DFT results

ScZrP2 (scandium zirconium phosphide) in R-3m, No. 166 by MS-B86bl -> density of electronic states g(E) within roughly 0.4 eV on either side of the Fermi level 0.347 states/eV per atom
PuZn2 intermetallic in Fd-3m, No. 227 by PBEsol -> density of electronic states g(E) within roughly 0.2 eV on either side of the Fermi level 1.766 states/eV per atom, spin polarisation near the Fermi level 70.38 %, G_VRH 36.04 GPa, E_VRH 93.98 GPa, elastic tensor component C11 151.3 GPa, elastic tensor component C12 44.18 GPa
Sr12Ag2MgIn intermetallic in Cmmm, No. 65 by r2SCAN -> unit-cell parameter a 8.165 Å, lattice parameter b 21.06 Å, c-axis lattice parameter 8.189 Å, theoretical density 3.317 g/cm³, nearest-neighbor distance averaged over all atoms 3.610 Å
AgTeS2 in Pmn21, No. 31, at 2 GPa by TASK -> calculated energy gap 0.00 eV
B4N2PSb in Cm, No. 8, -3% biaxial strain parallel to (100) by rev-vdW-DF2 -> density of electronic states g(E) within roughly 0.2 eV on either side of the Fermi level 0.100 states/eV per atom, average in-plane stress (tensile positive) -12.07 GPa
C20H20S2 in P-1, No. 2, at 1 GPa by evGW0@r²SCAN -> calculated minimum direct band gap 4.577 eV
In5GaSb6 (indium gallium antimonide) in C222, No. 21 by r2SCAN (remark: doubtful: the gap is so narrow that the bands may be crossed or inverted) -> calculated minimum direct band gap 0.025 eV
wurtzite CdSe in P63mc by GAM -> me* 0.06 mₑ [expt.: electron mass = 0.13 m_e (wurtzite, 300 K)]
Cd2Hg5S4Se3 in R3m by PET-OMat-S (machine-learned potential) -> G_VRH 15.77 GPa, E_VRH 42.48 GPa, elastic tensor component C11 72.52 GPa, elastic tensor component C12 34.68 GPa, elastic tensor component C13 30.77 GPa, elastic tensor component C33 77.97 GPa
Cu4Pb2SeSTe4 in Cm by r2SCAN -> volume 27.4 Å^3/atom
L12 TiPt3 in Pm-3m by PBEsol (remark: doubtful) -> density of electronic states g(E) within roughly 0.2 eV on either side of the Fermi level 0.453 states/eV per atom
RuNi3Cu3 intermetallic in I4mm, No. 107 by r2SCAN -> net magnetization 0.33 μB/atom